DFT results

## SiH$_2$F$_2$ on Mo(111)
rev-vdW-DF2 results
remark: some starts fell apart, so it may be short-lived
smallest bond length between F of the adsorbate and Mo of the surface: 2.44 Å
smallest bond length between Si of the adsorbate and Mo of the surface: 2.50 Å
smallest bond length between H of the adsorbate and Mo of the surface: 1.86 Å
d$_{max}$(F-Si) within the adsorbate: 1.69 Å
d(Si–H) in the adsorbate: 1.75 Å